Compound & Space group & Case & Functional & Result & experiment \\
\hline
MgCdSiS4 & No. 82 & Li-for-Mg substitution (LiMg) & r2SCAN+rVV10, against HSE06's band edges & EA − EV of the dopant 0.91 eV; energy separation between the deepest defect level and the nearest band edge 0.91 eV & - \\
Be3ScN3 & R-3 & - & DFT-r2SCAN & density ρ 3.25 g/cc; decomposition energy (negative if stable) 111 meV/atom; crystal binding energy relative to isolated atoms 5.64 eV/atom & - \\
MoAlSi & No. 5 & (001) slab & DFT-r2SCAN & E_surf 2.1 J m⁻² & - \\
TaPd2Cu & No. 123 & - & DFT-r2SCAN & shear elastic modulus 70 GPa; Young's modulus 188 GPa & - \\
TaMo5HTe8 & No. 2 & (100) slab & DFT-r2SCAN & work function φ 5.0 eV & - \\
InS & P63/mmc & - & r2SCAN+rVV10 & total magnetic moment per atom 0.0 μB per atom & - \\
CaPtSn & P-62m & (10-11) surface & DFT-r2SCAN & E_surf 1.0 J m⁻² & - \\
Al2CTe & No. 122 & - & r2SCAN+rVV10 & total magnetic moment per atom 0.0 μB per atom & - \\
CaPd9Hg2 & I4/mmm & - & DFT-r2SCAN & total magnetic moment per atom 0.0 μB per atom & - \\
Hf3Pt3Sb4 & No. 220 & - & DFT-r2SCAN & total magnetic moment per atom 0.0 μB per atom & - \\
GaO & R-3m & - & DD-r2SCANH with spin-orbit coupling & smallest vertical gap relative to the band gap Eg, both from DD-r2SCANH 0.04 eV & - \\
CaScAl & No. 139 & - & the RPA on formation and cohesion (on r2SCAN's orbitals) & E_f (RPA) -0.16 eV/atom; E_coh (RPA) 3.06 eV/atom & - \\
Nb3V9Au6C8 & No. 157 & (0001) slab & DFT-r2SCAN & molecular H2O adsorption energy (DFT, r2SCAN) -0.27 eV & - \\
Na7Bi2Nb5O21 & R-3 & - & DFT-r2SCAN & formation energy from the elements -2.3 eV/atom & - \\
Ba4LaAsS4 & I4/m & - & r2SCAN+rVV10 & computed VBM–CBM gap 1.1 eV & - \\
pentalithium aluminate & No. 59 & - & DFT-r2SCAN & density ρ 2.27 g/cc; decomposition energy (negative if stable) 5 meV/atom; crystal binding energy relative to isolated atoms 4.67 eV/atom & Li5AlO4 (phase not stated): density 2.22 g/cm³ \\
Re2ZnAl & No. 99 & - & DFT-r2SCAN & atomic volume 14 Å³/atom & - \\
FeNi6Al & No. 123 & (112) slab & DFT-r2SCAN & molecular H2O adsorption energy (DFT, r2SCAN) -0.46 eV & - \\
Ca4Ge2S3 & No. 164 & - & r2SCAN+rVV10 & atomic volume 23 Å³/atom & - \\
PbBi2O4 & No. 3 & - & optB86b-vdW & density ρ 8.96 g/cc & - \\
Mg6Ge9N16 & P1 & - & DFT-r2SCAN & formation energy from the elements -0.5 eV/atom & - \\
HfPtSi & Pnma & - & DFT-r2SCAN & shear elastic modulus 110 GPa; Young's modulus 281 GPa & - \\
Sb16Se21S3 & No. 2 & - & the study of doping limits (r2SCAN+rVV10, against HSE06's band edges) & n-type Fermi-level pinning position below the conduction band edge 0.34 eV; p-type doping limit relative to the valence band maximum 0.10 eV & - \\
La24MnPdCu22Bi32 & No. 82 & - & DFT-HSE06 & computed VBM–CBM gap 0.4 eV & - \\
Al2VO4 & P4122 & - & r2SCAN+U & formation energy from the elements -3.0 eV/atom & - \\
chromium(III) vanadate & No. 65 & - & DFT-r2SCAN & total magnetic moment per atom 0.5 μB per atom & - \\
copper(I) antimonide & No. 194 & - & DFT-r2SCAN & formation energy from the elements 0.1 eV/atom & Cu3Sb (phase not stated): formation enthalpy -2.5 kcal/mol, or -0.0271 eV/atom (298 K) \\
ScRhGe & Pnma & temperature: 1600 & PET-MAD & maximum minus minimum axial CTE (300–1600 K, uMLIP MD) 8.7 ppm/°C & - \\
Ca7Bi2S10 & No. 1 & - & DFT-r2SCAN & density ρ 3.61 g/cc; decomposition energy (negative if stable) 28 meV/atom; crystal binding energy relative to isolated atoms 4.46 eV/atom & - \\
Sr3Nb2O7 & I4/mmm & - & r2SCAN+rVV10 & compression modulus 162 GPa & - \\
hafnium oxysulfide & No. 198 & - & r2SCAN+rVV10 & formation energy from the elements -2.9 eV/atom & - \\
Na7AuSi4O12 & P1 & - & DFT-r2SCAN & compression modulus 58 GPa & - \\